Calculated properties

| compound | space group | system | functional | ionisation energy [eV] |
|---|---|---|---|---|
| silver tantalate | C2/c | (100) facet | r²SCAN | 5.9 |
| In2GeS4 | C2/m | (100) facet | r²SCAN | 5.5 |
| BaAl2Te4 | Cccm | (011) facet | r²SCAN+rVV10 | 5.8 |
| BiRu2O6 | P-31m | (0001) facet | r²SCAN | 4.3 |
| CuReO4 | Cmcm | (010) surface | r²SCAN+U+rVV10 | 6.2 |
| PdPtS2 | P42/m | (121) surface | r²SCAN+rVV10 | 5.6 |
| beryllium fluoride | C2/m | (110) facet | r²SCAN+rVV10 | 10.5 |
| Rb2GeCl4 | Pnma | (001) facet | r²SCAN+rVV10 | 5.3 |